DFT results

compound  case  method  remark  result
pristine (010) facet of Pnma NiSi (smallest lattice constant b)  C atom (bonded to 2 H and 2 C) of intact adsorbed EtCOOH, θ = 0.89 nm⁻²  r2SCAN+rVV10  the thin slab distorts; the surface is metastable, as it has a lower form; at best metastable, as a reacted form is lower; a bond of the surface opens  interatomic distance between bonded C and H atoms 1.10 Å; interatomic distance between bonded C atoms 1.52 Å; height relative to the topmost heavy atom of the surface before adsorption 3.0 Å
amorphous SiO2 surface with OH at an areal density of 4.1 nm⁻²  C atom (in a molecule with no bond to the surface; bonded to H, O and C) of intact adsorbed MeCHO, θ = 0.69 nm⁻²  r2SCAN+rVV10  one small patch, and a learned potential made the glass; the surface is metastable, as it has a lower form; at best metastable, as a reacted form is lower  interatomic distance between bonded C and H atoms 1.11 Å; interatomic distance between bonded C and O atoms 1.22 Å; interatomic distance between bonded C atoms 1.48 Å; height relative to the topmost heavy atom of the surface before adsorption -0.6 Å
Si3N4(0001) (β phase, NH2: 6.0 nm⁻², NH: 6.0 nm⁻²)  C atom (in C5H15N2Si; bonded to 3 H and Si) of the adsorbed product of the step N-H* + SiMe2(NMe2)2 → N-SiMe(NMe2)2* + CH4, θ = 0.67 nm⁻²  r2SCAN+rVV10  the product may have lower forms  interatomic distance between bonded C and H atoms 1.09 Å; interatomic distance between bonded C and Si atoms 1.87 Å; height relative to the topmost heavy atom of the surface before adsorption 2.2 Å
bare Mo(110)  C atom (bonded to 3 H and In; one of 2 alike) of intact adsorbed InMe3, coverage 0.89 per nm²  r2SCAN+rVV10  partly dissociated, with a bond stretched by over 18%; at best metastable, as a reacted form is lower  interatomic distance between bonded C and H atoms 1.09 Å; interatomic distance between bonded C and In atoms 2.19 Å; height relative to the topmost heavy atom of the surface before adsorption 3.6 Å